rev-vdW-DF2//r²SCAN+rVV10 gives the etch step (*O)2SiCl2 + HCl(g) → (*O)SiCl3 + *OH (HCl breaking the Si-O back bond; once the site has reacted with 1 HCl) on Cl/α-cristobalite SiO2(101) at a coverage of 4.9 nm⁻² (simulation cell of 1.63 nm²) (remark: not checked against measurements) a reactant adsorption energy (negative if bound) of -0.12 eV, a ΔE (separated reactants → product) of 0.90 eV and a reaction energy from separated reactants to product at the most favorable site found of -0.03 eV.